Calculated properties

At the r2SCAN+rVV10 level, BaTiO3(11-20) [R3m]/CdO(100) [Fm-3m] shows an interfacial work of separation of 1.09 J m⁻² and a d_min (film–substrate) of 1.81 Å.
At the HSE level, C impurity on the As site at the Pd(001)/GaAs(001) interface (1.56 × 10¹⁴ atoms per square centimeter) (remark: an idealized interface; the same calculation in r2SCAN failed its lab check on Si and Ge) shows an electron injection barrier at the contact of 0.98 eV and a p-type Schottky barrier height of 0.37 eV.
At the r2SCAN+rVV10 level, In4Se3(010) [Pnnm]/AlGaAs2(001) [P-4m2] [zincblende (100)] shows an interfacial work of separation of 0.37 J m⁻², a d_min (film–substrate) of 2.69 Å and an interfacial dipole energy of -0.37 eV.
According to r2SCAN+rVV10, Cr3C(011) [Pnma]/Sc2Se3(001) [Fddd] (remark: this method failed a lab check: work of separation) has an interfacial work of separation of 2.02 J m⁻².